Relaxed structures from a DFT study of Si on Ga's site at the perfect screw dislocation in GaAs (F-43m)

They can include metastable forms and reference structures, such as a clean host or a free molecule. Learned potentials proposed many of the starting structures, and made any amorphous part.

The defect in the dipole's cell (As288Ga287Si, net moment 1 μB), relaxed in r2SCAN:
576
Lattice="21.2493 -19.6576 2.0034 20.655 19.6576 -2.0062 0 0 16.0337" pbc="T T T"
Ga 30.107 10.234 -0.966
Ga 13.839 6.893 -0.678
As 13.842 9.347 -0.746
As 27.776 9.468 -0.745
As 25.461 6.191 -0.562
Ga 16.156 10.178 -0.597
Ga 23.124 10.262 -0.564
As 16.155 12.633 -0.558
Ga 25.431 13.557 -0.588
As 18.511 6.124 -0.504
Ga 20.82 6.966 -0.486
As 20.811 9.421 -0.527
As 23.116 12.718 -0.502
Ga 18.463 13.475 -0.471
Ga 18.54 3.672 -0.361
As 18.44 15.928 -0.32
Ga 20.738 16.783 -0.291
Ga 40.734 0.4 0.031
As 20.658 19.232 -0.021
Ga 5.79 0.482 0.115
Ga 29.923 0.583 0.238
As 25.685 -3.664 0.372
Ga 14.123 -2.955 0.382
As 5.689 2.922 0.387
Ga 35.988 3.604 0.439
Ga 27.997 -2.833 0.453
As 33.678 2.723 0.603
Ga 8.004 3.697 0.62
As 11.855 -3.882 0.694
As 8.01 6.163 0.732
As 30.406 -6.956 0.825
Ga 11.813 -6.298 0.775
Ga 31.289 6.951 0.91
As 10.336 9.404 0.979
As 31.292 9.408 0.987
As 9.461 -6.969 1.123
Ga 10.33 6.943 1.06
Ga 32.721 -6.172 1.18
As 32.718 -3.702 1.242
As 28.944 6.244 1.229
Ga 12.665 10.184 1.211
As 12.727 2.785 1.329
Ga 28.944 3.821 1.291
Ga 26.616 10.279 1.301
As 15.017 6.093 1.373
As 17.324 9.38 1.426
As 24.296 9.456 1.425
As 26.618 12.74 1.37
Ga 14.98 13.454 1.43
Ga 7.041 -2.768 1.531
Ga 15.03 3.635 1.519
As 21.99 6.157 1.527
Ga 17.331 6.924 1.475
Ga 24.3 7.001 1.453
Ga 19.637 10.219 1.477
As 19.625 12.673 1.529
Ga 21.934 13.515 1.526
As 4.741 -3.641 1.59
Ga 35.037 -2.931 1.58
As 26.652 2.92 1.565
As 10.712 -0.568 1.66
As 19.711 2.851 1.681
Ga 22.011 3.702 1.666
As 21.899 15.967 1.685
Ga 26.59 0.46 1.848
As 34.896 -0.491 1.929
Ga 12.946 0.37 1.917
As 17.504 -0.453 2.024
As 24.336 -0.396 1.977
Ga 2.281 0.437 2.01
Ga 19.796 0.404 1.971
Ga 37.217 0.365 2.013
As 6.958 -0.333 2.099
As 20.007 -16.808 2.299
Ga 22.31 -15.954 2.312
As 22.2 -3.69 2.284
Ga 17.571 -2.905 2.274
Ga 24.503 -2.836 2.317
As 22.284 -13.5 2.447
As 19.924 -6.988 2.441
Ga 22.234 -6.144 2.443
As 15.27 -3.754 2.403
As 37.165 2.807 2.398
Ga 4.534 3.732 2.409
Ga 17.626 -12.746 2.496
Ga 24.595 -12.663 2.518
As 17.62 -10.288 2.545
As 24.592 -10.205 2.545
Ga 19.934 -9.445 2.493
Ga 15.281 -6.208 2.54
As 15.308 -13.589 2.596
As 26.907 -6.909 2.596
As 29.259 -3.646 2.565
Ga 10.613 -2.914 2.614
Ga 26.904 -9.364 2.675
As 9.176 3.014 2.721
Ga 32.497 3.604 2.735
Ga 12.967 -9.481 2.763
As 12.97 -7.03 2.776
Ga 29.238 -6.11 2.768
Si 30.017 0.596 2.815
As 32.464 6.076 2.839
Ga 30.113 10.243 3.045
Ga 9.076 0.609 3.068
As 11.523 6.111 3.133
As 33.915 -7.021 3.2
Ga 8.29 -6.101 3.192
Ga 31.553 -2.874 3.23
As 30.128 2.93 3.245
Ga 11.524 3.643 3.228
Ga 13.84 6.923 3.334
Ga 27.784 7 3.286
As 13.831 9.384 3.264
As 27.786 9.457 3.276
As 8.316 -3.63 3.365
Ga 16.151 10.195 3.411
Ga 23.121 10.254 3.445
As 16.142 12.65 3.449
Ga 25.427 13.548 3.413
As 18.503 6.113 3.503
As 25.467 6.187 3.451
Ga 20.814 6.959 3.52
As 20.808 9.414 3.48
As 23.113 12.709 3.503
Ga 18.453 13.486 3.54
As 36.214 -3.751 3.576
As 16.217 2.811 3.583
Ga 18.528 3.658 3.648
Ga 25.487 3.734 3.565
Ga 38.515 -2.906 3.7
Ga 3.544 -2.834 3.653
As 23.186 2.888 3.688
As 18.422 15.941 3.691
Ga 20.723 16.791 3.722
As 27.954 -0.3 3.794
As 38.442 -0.456 3.963
As 3.386 -0.395 3.996
As 20.968 -0.423 3.997
Ga 16.264 0.372 3.966
Ga 23.246 0.441 3.97
Ga 33.805 0.351 4.046
Ga 40.736 0.4 4.012
As 20.632 19.239 4.001
As 31.547 -0.578 4.141
As 13.936 -0.483 4.068
Ga 5.653 0.44 4.079
As 23.48 -16.771 4.292
Ga 18.822 -16.001 4.335
As 18.739 -3.728 4.291
Ga 21.04 -2.873 4.26
Ga 18.761 -6.183 4.439
As 25.721 -3.613 4.379
Ga 14.079 -2.928 4.388
Ga 28.049 -2.774 4.434
As 5.71 2.908 4.396
As 18.8 -13.544 4.478
As 25.763 -13.472 4.528
Ga 21.114 -12.696 4.46
As 21.109 -10.238 4.498
Ga 23.425 -9.393 4.533
As 16.452 -7.027 4.529
As 23.422 -6.931 4.471
Ga 35.97 3.619 4.467
Ga 14.138 -12.78 4.648
Ga 16.454 -9.484 4.566
Ga 25.741 -6.083 4.557
Ga 28.077 -12.65 4.697
As 14.141 -10.324 4.715
As 28.079 -10.196 4.701
As 11.745 -3.665 4.679
As 33.662 2.769 4.661
Ga 7.998 3.836 4.68
As 30.414 -6.953 4.84
Ga 11.76 -6.15 4.776
As 7.989 6.258 4.755
Ga 30.405 -9.41 4.929
Ga 31.288 6.923 4.916
As 10.339 9.422 4.987
As 31.289 9.387 4.988
As 9.452 -6.95 5.139
Ga 10.334 6.963 5.066
Ga 32.755 -6.229 5.182
As 32.766 -3.803 5.234
As 28.975 6.123 5.234
Ga 12.661 10.207 5.241
Ga 26.606 10.285 5.302
As 12.72 2.735 5.366
Ga 28.968 3.649 5.394
As 15.012 6.075 5.375
As 17.323 9.377 5.428
As 24.293 9.448 5.432
As 26.602 12.737 5.378
Ga 14.975 13.459 5.45
Ga 7.061 -2.81 5.504
Ga 15.027 3.61 5.534
As 21.986 6.157 5.533
Ga 17.327 6.918 5.482
Ga 24.296 6.992 5.462
Ga 19.637 10.218 5.482
As 19.629 12.675 5.531
Ga 21.941 13.52 5.53
As 4.747 -3.656 5.588
Ga 35.05 -2.933 5.588
As 26.642 2.922 5.589
Ga 9.04 0.556 5.674
As 19.711 2.85 5.683
Ga 22.013 3.704 5.668
As 21.911 15.975 5.684
Ga 19.781 0.401 5.943
Ga 26.8 0.493 5.863
As 17.5 -0.462 5.968
As 35.056 -0.491 5.956
As 6.833 -0.389 6.027
As 24.48 -0.378 5.971
Ga 37.318 0.364 6.017
Ga 12.85 0.329 6.131
Ga 2.273 0.438 6.054
As 20.003 -16.81 6.302
Ga 22.306 -15.96 6.314
As 22.22 -3.679 6.296
Ga 17.562 -2.91 6.266
Ga 24.526 -2.821 6.332
As 15.263 -3.763 6.383
As 37.183 2.805 6.4
Ga 4.53 3.73 6.389
As 22.287 -13.504 6.452
Ga 17.625 -12.739 6.507
Ga 24.599 -12.66 6.525
Ga 19.937 -9.438 6.503
As 19.931 -6.981 6.453
Ga 15.277 -6.218 6.534
Ga 22.244 -6.136 6.453
As 15.31 -13.578 6.618
As 17.623 -10.281 6.558
As 24.593 -10.204 6.552
As 26.909 -6.917 6.601
As 29.249 -3.626 6.585
Ga 12.961 -9.489 6.736
Ga 26.911 -9.377 6.676
As 12.96 -7.033 6.721
As 9.17 2.871 6.653
Ga 29.229 -6.089 6.77
Ga 10.61 -3.016 6.826
Ga 32.428 3.626 6.815
As 32.462 6.095 6.864
Ga 30.108 10.227 7.047
As 10.696 -0.591 7.083
As 31.673 -0.523 7.112
As 11.508 6.105 7.134
Ga 8.269 -6.11 7.212
Ga 31.584 -2.936 7.174
Ga 11.48 3.642 7.202
Ga 27.781 7 7.249
As 33.904 -6.994 7.25
Ga 13.838 6.897 7.333
As 13.84 9.353 7.26
As 27.78 9.451 7.259
As 8.272 -3.652 7.404
As 30.13 2.836 7.382
Ga 16.155 10.183 7.417
Ga 25.431 13.557 7.426
As 18.511 6.124 7.51
As 25.469 6.177 7.453
Ga 20.821 6.965 7.529
As 20.811 9.421 7.487
Ga 23.125 10.261 7.45
As 16.152 12.638 7.452
As 23.115 12.717 7.512
Ga 18.461 13.478 7.544
As 36.203 -3.747 7.601
As 16.242 2.816 7.597
Ga 25.483 3.724 7.609
Ga 38.503 -2.903 7.722
Ga 3.56 -2.826 7.653
As 23.177 2.887 7.691
Ga 18.54 3.672 7.653
As 18.437 15.932 7.691
Ga 20.737 16.785 7.723
Ga 23.246 0.437 7.927
As 38.426 -0.456 8.016
As 3.484 -0.382 8.007
As 20.946 -0.418 7.98
As 27.814 -0.382 7.979
Ga 33.788 0.316 7.98
Ga 16.428 0.38 7.966
Ga 40.713 0.4 8.042
As 20.654 19.234 7.986
As 14.187 -0.506 8.054
Ga 5.788 0.483 8.13
As 23.473 -16.768 8.302
Ga 18.827 -15.995 8.342
As 18.727 -3.72 8.294
Ga 21.029 -2.867 8.259
Ga 18.754 -6.176 8.445
As 25.702 -3.655 8.397
Ga 14.123 -2.956 8.397
As 5.688 2.923 8.402
As 18.806 -13.541 8.484
As 25.765 -13.471 8.538
Ga 21.116 -12.699 8.464
As 21.108 -10.243 8.505
Ga 23.421 -9.402 8.541
As 16.442 -7.015 8.537
As 23.413 -6.947 8.481
Ga 28.014 -2.805 8.477
Ga 30.016 0.528 8.472
Ga 35.981 3.616 8.463
Ga 16.447 -9.473 8.576
Ga 25.727 -6.109 8.566
Ga 8.003 3.697 8.636
Ga 14.131 -12.752 8.662
Ga 28.072 -12.628 8.74
As 14.126 -10.287 8.724
As 28.078 -10.177 8.726
As 11.854 -3.885 8.709
As 33.683 2.745 8.656
As 8.009 6.163 8.747
As 30.408 -6.935 8.847
Ga 11.812 -6.301 8.79
Ga 30.41 -9.401 8.941
Ga 31.289 6.956 8.929
As 10.336 9.403 8.993
As 31.293 9.413 9.003
As 9.461 -6.974 9.137
Ga 10.329 6.942 9.075
Ga 32.718 -6.14 9.218
As 28.942 6.258 9.243
Ga 12.669 10.172 9.224
As 32.705 -3.662 9.31
As 12.727 2.784 9.344
Ga 28.953 3.838 9.326
Ga 26.618 10.275 9.307
As 15.017 6.092 9.384
As 17.325 9.379 9.438
As 24.297 9.453 9.437
As 26.618 12.737 9.38
Ga 14.986 13.445 9.449
Ga 7.041 -2.768 9.546
Ga 15.03 3.635 9.532
As 21.992 6.155 9.54
Ga 17.331 6.924 9.489
Ga 24.304 6.998 9.465
Ga 19.637 10.218 9.491
As 19.626 12.673 9.542
Ga 21.935 13.515 9.54
As 4.74 -3.641 9.603
Ga 35.033 -2.928 9.614
As 26.664 2.908 9.601
As 10.713 -0.569 9.676
As 19.71 2.851 9.693
Ga 22.011 3.7 9.679
As 21.9 15.968 9.698
Ga 12.946 0.369 9.932
Ga 26.597 0.439 9.907
As 17.506 -0.452 10.034
As 34.929 -0.486 9.989
As 24.333 -0.397 9.994
Ga 2.278 0.438 10.022
Ga 19.8 0.404 9.976
As 6.957 -0.333 10.113
Ga 37.237 0.375 10.05
As 20.003 -16.807 10.313
Ga 22.307 -15.954 10.326
As 22.196 -3.692 10.299
Ga 17.572 -2.904 10.287
Ga 24.497 -2.838 10.333
As 15.271 -3.752 10.418
As 37.176 2.818 10.415
Ga 4.533 3.73 10.424
As 22.283 -13.499 10.462
Ga 17.628 -12.741 10.512
Ga 24.595 -12.662 10.533
Ga 19.935 -9.444 10.508
As 19.923 -6.988 10.457
Ga 22.233 -6.145 10.458
As 15.314 -13.579 10.616
As 17.622 -10.283 10.561
As 24.594 -10.203 10.561
As 26.912 -6.902 10.617
Ga 15.281 -6.205 10.555
As 29.267 -3.618 10.617
Ga 10.613 -2.915 10.629
Ga 26.907 -9.358 10.692
As 9.175 3.012 10.737
Ga 12.968 -9.476 10.779
As 12.971 -7.027 10.791
Ga 29.243 -6.09 10.792
Ga 32.483 3.65 10.773
As 32.478 6.112 10.864
Ga 29.985 0.641 11.018
Ga 9.076 0.607 11.084
As 11.523 6.107 11.148
Ga 30.113 10.25 11.06
As 33.925 -7.036 11.212
Ga 8.29 -6.102 11.206
Ga 11.524 3.641 11.243
As 30.126 3.046 11.302
Ga 13.843 6.913 11.348
Ga 27.776 7.021 11.296
As 13.836 9.371 11.277
As 27.783 9.472 11.29
As 8.316 -3.631 11.38
Ga 31.565 -2.899 11.368
Ga 16.155 10.186 11.428
Ga 25.429 13.546 11.426
As 18.504 6.113 11.517
As 25.465 6.192 11.466
Ga 20.815 6.958 11.534
As 20.808 9.413 11.494
Ga 23.122 10.254 11.458
As 16.15 12.641 11.465
As 23.114 12.709 11.517
As 36.229 -3.76 11.592
As 16.217 2.812 11.598
Ga 25.482 3.738 11.58
Ga 18.46 13.481 11.556
Ga 38.527 -2.908 11.719
Ga 3.545 -2.834 11.667
As 23.18 2.891 11.703
Ga 18.527 3.657 11.662
As 18.433 15.935 11.707
Ga 20.732 16.789 11.739
As 27.874 -0.335 11.906
As 38.471 -0.457 11.984
As 3.385 -0.395 12.009
As 20.952 -0.424 12.009
Ga 16.266 0.373 11.979
Ga 23.224 0.442 11.976
Ga 40.758 0.401 12.03
As 20.645 19.238 12.02
As 13.938 -0.482 12.083
Ga 5.652 0.438 12.093
Ga 33.893 0.368 12.107
As 23.479 -16.771 12.306
As 18.735 -3.727 12.306
Ga 21.034 -2.873 12.273
Ga 18.829 -15.997 12.352
As 25.687 -3.641 12.4
Ga 14.08 -2.926 12.404
As 31.646 -0.552 12.371
As 5.709 2.907 12.412
As 18.803 -13.541 12.495
As 25.761 -13.474 12.544
Ga 21.115 -12.697 12.476
As 21.106 -10.241 12.515
Ga 23.42 -9.4 12.549
As 16.454 -7.021 12.545
As 23.41 -6.943 12.488
Ga 18.762 -6.18 12.455
Ga 27.989 -2.772 12.457
Ga 35.991 3.634 12.481
Ga 16.459 -9.475 12.583
Ga 25.724 -6.1 12.575
Ga 14.148 -12.758 12.664
Ga 28.075 -12.654 12.713
As 14.147 -10.307 12.733
As 28.077 -10.202 12.718
As 11.746 -3.662 12.696
As 33.684 2.789 12.672
Ga 7.997 3.832 12.696
Ga 11.761 -6.147 12.791
As 7.987 6.254 12.771
Ga 30.403 -9.423 12.946
As 30.413 -6.968 12.858
Ga 31.283 6.945 12.93
As 10.34 9.41 13.003
As 31.289 9.405 13.007
Ga 10.334 6.953 13.082
As 9.453 -6.945 13.156
Ga 32.766 -6.296 13.206
As 32.808 -3.877 13.278
As 28.955 6.186 13.266
Ga 12.669 10.176 13.26
Ga 26.604 10.29 13.322
As 12.72 2.735 13.384
Ga 28.94 3.73 13.374
As 15.012 6.073 13.394
As 17.325 9.373 13.446
As 24.291 9.453 13.449
As 26.601 12.741 13.396
Ga 7.061 -2.811 13.52
As 21.984 6.159 13.549
Ga 17.328 6.915 13.499
Ga 24.293 6.999 13.475
Ga 19.639 10.215 13.499
As 19.632 12.672 13.549
Ga 14.986 13.442 13.467
Ga 21.944 13.518 13.547
As 4.747 -3.658 13.603
Ga 35.08 -2.96 13.61
As 26.633 2.93 13.604
Ga 15.028 3.609 13.552
Ga 9.04 0.555 13.691
As 19.707 2.852 13.7
Ga 22.007 3.706 13.683
As 21.914 15.973 13.703
Ga 26.701 0.488 13.863
As 17.496 -0.46 13.986
As 35.137 -0.512 13.973
As 6.831 -0.39 14.043
As 24.411 -0.381 13.998
Ga 19.776 0.403 13.959
Ga 37.381 0.373 14.046
Ga 12.852 0.329 14.148
Ga 2.282 0.437 14.072
As 20.011 -16.809 14.319
Ga 22.312 -15.96 14.331
As 22.202 -3.684 14.314
Ga 17.561 -2.908 14.284
Ga 24.502 -2.825 14.346
As 15.263 -3.761 14.4
As 37.199 2.809 14.413
Ga 4.531 3.729 14.407
As 22.288 -13.505 14.469
Ga 17.632 -12.734 14.524
Ga 24.598 -12.664 14.543
Ga 19.938 -9.439 14.52
As 19.926 -6.982 14.47
Ga 22.237 -6.14 14.47
As 15.318 -13.566 14.634
As 17.624 -10.277 14.575
As 24.589 -10.21 14.569
As 26.899 -6.931 14.617
Ga 15.279 -6.214 14.551
As 29.222 -3.659 14.59
Ga 26.907 -9.389 14.694
As 12.961 -7.026 14.739
As 9.17 2.869 14.67
Ga 12.963 -9.48 14.753
Ga 29.22 -6.117 14.788
Ga 10.611 -3.015 14.843
Ga 32.445 3.641 14.801
As 32.46 6.105 14.873
As 31.651 -0.599 14.963
As 10.697 -0.59 15.1
Ga 8.269 -6.107 15.229
Ga 31.563 -3.033 15.165
Ga 11.479 3.641 15.22
As 11.508 6.103 15.153
As 33.921 -7.034 15.269
As 30.119 2.892 15.346
Ga 27.769 7.023 15.281
As 8.273 -3.65 15.421
As 36.224 -3.764 15.622
As 16.241 2.817 15.617
Ga 25.469 3.741 15.607
Ga 38.52 -2.911 15.738
Ga 3.562 -2.828 15.67
As 23.17 2.891 15.709
As 27.747 -0.411 15.946
Ga 33.816 0.309 15.904
As 38.455 -0.464 16.043
As 3.487 -0.384 16.027
As 20.926 -0.419 16.007
Ga 16.428 0.381 15.987
Ga 23.216 0.441 15.955
As 14.188 -0.504 16.073
As 23.475 -16.769 16.321
As 18.723 -3.721 16.314
Ga 21.024 -2.868 16.281
Ga 18.841 -15.991 16.36
As 18.809 -13.539 16.502
Ga 21.119 -12.698 16.482
As 21.107 -10.244 16.523
As 23.407 -6.951 16.497
Ga 18.753 -6.177 16.464
As 25.764 -13.473 16.556
Ga 16.448 -9.473 16.593
Ga 23.42 -9.405 16.558
As 16.441 -7.016 16.556
Ga 25.721 -6.118 16.58
Ga 14.133 -12.749 16.675
As 14.126 -10.285 16.741
As 28.076 -10.184 16.744
Ga 28.071 -12.633 16.758
Ga 30.41 -9.417 16.957
